Calculated properties

1. first-order saddle point of the gas-phase silylation reaction Sc(N(CH3)2)3 + SiH4 -> Sc(N(CH3)2)2(SiH3) + HN(CH3)2, reaction path with spin multiplicity 1: ωB97X-D3(BJ) d(Sc–N) of the breaking bond 2.10 Å, Mayer bond order of the scissile scandium–nitrogen bond 0.52, d(H–Si) of the breaking bond 1.82 Å, Mayer bond order of the scissile hydrogen–silicon bond 0.50, r(Sc–Si) for the bond being formed 2.83 Å, Sc–Si Mayer bond order (forming bond) 0.43
2. intermediate state in Sc-N bond cleavage by H3PO4(aq) in ScN modeled as the cluster ScCl2(H2O)-NHSc(OH)2(H2O), 3 further explicit waters, etchant at 1 mol/L, a path on which the metal first binds the new group; at this point: with the bond whole and a new group other than water on the metal: B3LYP-D4/C-PCM Sc(central)–N(leaving) bond length 2.226 Å
3. gas-phase ligand exchange Sc(Me-amd)Cp2 + AlH3 → ScHCp2 + AlH2(Me-amd), Me-amd: N,N'-dimethylacetamidinate: ωB97X-D3(BJ) r(Sc–N) of the reacting bond in the first reactant 2.18 Å, BO_Mayer(Sc–N) of the reacting bond in reactant 1 1.16, atomic charge of Sc in the first reactant from Hirshfeld population analysis 0.42 e, Al–H interatomic distance for the bond undergoing reaction in the second reactant 1.59 Å, Mayer bond order (MBO) of the reactive Al–H bond in the second reactant 0.95, q(Al) (Hirshfeld, second reactant) 0.49 e
4. reactant complex of the gas-phase protolysis Sc(Me-amd)3 + CH3OH → Sc(Me-amd)2(CH3O) + HMe-amd, singlet; HMe-amd: N,N'-dimethylacetamidine, Me-amd: N,N'-dimethylacetamidinate: ωB97X-D3(BJ) length of the Sc–N bond that is cleaved in the reaction 2.19 Å, Sc–N Mayer BO (bond cleaved in the reaction) 0.87, length of the H–O bond that is cleaved in the reaction 1.00 Å, H–O Mayer BO (bond cleaved in the reaction) 0.87, distance between the Sc and O atoms that become bonded in the reaction 2.30 Å, Mayer bond order of the new Sc–O bond made by the reaction 0.37
5. gaseous Sc(NMe2)3⁻, doublet, anion of: tris(dimethylamido)scandium: ωB97X-D3(BJ) distance between the central Sc atom and a coordinating N atom 2.042 Å, N–Sc–N angle 110 degrees